Within r²SCAN, Sr3AgSbO6 (R-3c) is found to have a one-dimensional rms displacement of Ag atoms at 298 K of 0.131 Å, a one-dimensional rms displacement of Sr atoms at 298 K of 0.083 Å, a one-dimensional rms displacement of Sb atoms at 298 K of 0.061 Å and a one-dimensional rms displacement of O atoms at 298 K of 0.091 Å.
N-type carriers in CaMg2N2 (calcium magnesium nitride) (P-3m1) was studied in r²SCAN+SOC, where its thermoelectric power at 900 K and a carrier density of 1e+18 cm⁻³ equals -632 μV/K, its thermoelectric power at 900 K and a carrier density of 1e+19 cm⁻³ equals -438 μV/K, its thermoelectric power at 900 K and a carrier density of 1e+20 cm⁻³ equals -266 μV/K and its thermoelectric power at 900 K and a carrier density of 1e+21 cm⁻³ equals -124 μV/K.
Within r²SCAN, Sr2PtN2 (I4/mmm) (at T = 300 K) is found to have a lattice thermal conductivity (κ_l) along [100] of 6.8 W/m·K, a phonon thermal conductivity along b of 6.8 W/m·K and a lattice thermal conductivity along the c axis of 9.6 W/m·K.
Within r²SCAN, Yb2O2S (ytterbium oxysulfide) (P-3m1) is found to have a one-dimensional rms displacement of Yb atoms at 0 K of 0.030 Å, a one-dimensional rms displacement of O atoms at 0 K of 0.053 Å and a one-dimensional rms displacement of S atoms at 0 K of 0.048 Å.
Within r²SCAN+rVV10 and r²SCAN, ordered SiSe1.5S0.5 (Cm) is found to have an effective longitudinal optical phonon frequency of 56 meV.
Within r²SCAN, Ti2NbC (C2/m) is found to have a mean on-site force constant Φ_ii of Ti of 227 N/m, a mean on-site force constant Φ_ii of Nb of 105 N/m and a mean on-site force constant Φ_ii of C of 262 N/m.
NiSiF6 (nickel(II) hexafluorosilicate) (R-3) (at T = 600 K) was studied in r²SCAN+U, where its 3rd-order/2nd-order force ratio in percent for thermal displacements with classical statistics equals 20, its percentage share of four-phonon interactions in the scattering of heat-conducting phonons equals 19 and its coherence contribution to lattice thermal conductivity in percent equals 9.
BaAl2Se2S2 (Cccm) was studied in r²SCAN+rVV10, where its max. phonon frequency equals 493 cm⁻¹, its mean phonon frequency equals 214 cm⁻¹, its Debye temperature from the first moment of the phonon density of states equals 411 K, its largest gap in the vibrational density of states (VDOS) equals 49 cm⁻¹, its ZPE equals 39.8 meV/atom and its constant-volume specific heat (Cv, 298 K) equals 0.377 J/g·K.